## Ir(111) with a quarter monolayer of O adsorbed at fcc hollows in a (2×2) pattern, surface Ir atom (bonded to 9 Ir, and to N of the adsorbate; 1.1 Å below the adsorbate-free surface's top heavy atom) beside reacted SiH3(NEt2) (split into C4H11NSi (on Ir and O), OH (with O from the slab, with no bond to the surface) and H (on Ir)), coverage 0.98 × 10¹⁴ cm⁻²
PBEsol ΔSCF on r2SCAN+rVV10 geometries results
remark: its lab check passed, but had no case like this; other products may be lower
binding energy of the Ir 4f7/2 photoemission line (zero at the Fermi level, calibrated using one measured line): 60.70 eV
Ir 4f7/2 chemical shift referenced to the substrate's own Ir 4f7/2 line: -0.11 eV